monoclinic hafnium oxide in P21/c, complex formed by a titanium dopant on a hafnium site and an indium dopant on a hafnium site by HSE06 -> binding energy (positive if they attract) (Fermi level at mid-gap) 0.17 eV, binding energy (positive if they attract) (Fermi level at the conduction band's bottom) -0.33 eV, binding energy (positive if they attract) (between neutral defects) 0.19 eV